DFT results

crystal, space group, system, method, remark, result
Cr1 K1 S4 Sn1, Pm, -, r2SCAN meta-GGA, -, lattice vibrational free energy at 50 K 38 meV per atom; lattice vibrational free energy at 100 K 35 meV per atom; lattice vibrational free energy at 200 K 20 meV per atom; lattice vibrational free energy at 298 K -6 meV per atom; lattice vibrational free energy at 600 K -126 meV per atom; lattice vibrational free energy at 1000 K -343 meV per atom
neodymium orthoniobate (NdNbO4), C2/c, electron carriers, HSE06 hybrid DFT, -, maximum power factor divided by relaxation time at room temperature 15 ×10¹⁰ W/(m K² s); maximum power factor divided by relaxation time at 600 K 36 ×10¹⁰ W/(m K² s); maximum power factor divided by relaxation time at 900 K 47 ×10¹⁰ W/(m K² s)
Sc3OsC4, C2/m, holes, HSE06+SOC, -, absolute Seebeck coefficient S(T = 300 K) at doping level N = 1e+18 cm⁻³ 12 μV K⁻¹; absolute Seebeck coefficient S(T = 300 K) at doping level N = 1e+19 cm⁻³ 12 μV K⁻¹; absolute Seebeck coefficient S(T = 300 K) at doping level N = 1e+20 cm⁻³ 12 μV K⁻¹; absolute Seebeck coefficient S(T = 300 K) at doping level N = 1e+21 cm⁻³ 16 μV K⁻¹
Ba1 Mn1 O6 Te1, P312, -, r2SCAN+U and HSE06, signs depend on the cell's orientation, piezoelectric matrix element d14 (strain-charge form) -5.4 pC/N; piezoelectric matrix element d22 (strain-charge form) -3.4 pC/N
Cu3VTe3S, R3m, holes, HSE06+SOC, -, absolute Seebeck coefficient S(T = 600 K) at doping level N = 1e+18 cm⁻³ 473 μV K⁻¹; absolute Seebeck coefficient S(T = 600 K) at doping level N = 1e+19 cm⁻³ 279 μV K⁻¹; absolute Seebeck coefficient S(T = 600 K) at doping level N = 1e+20 cm⁻³ 119 μV K⁻¹; absolute Seebeck coefficient S(T = 600 K) at doping level N = 1e+21 cm⁻³ 72 μV K⁻¹
CaPO3F·2H2O, P-1, -, r2SCAN+rVV10, -, Ca-projected mean phonon frequency 224 cm-1; H-projected mean phonon frequency 1686 cm-1; P-projected mean phonon frequency 641 cm-1; O-projected mean phonon frequency 455 cm-1; F-projected mean phonon frequency 338 cm-1
Mg3ZnO4, Cm, at 300 K, r2SCAN meta-GGA, -, heat-carrier mean free path (median) 66 nm; κ-weighted median phonon speed 3.6 km s⁻¹; median phonon scattering time for heat-carrying modes 18 ps
Cd1 Na1 O4 V1, Cmcm, free holes, HSE06+SOC, -, maximum power factor divided by relaxation time at room temperature 10 ×10¹⁰ W/(m K² s); maximum power factor divided by relaxation time at 600 K 27 ×10¹⁰ W/(m K² s); maximum power factor divided by relaxation time at 900 K 37 ×10¹⁰ W/(m K² s)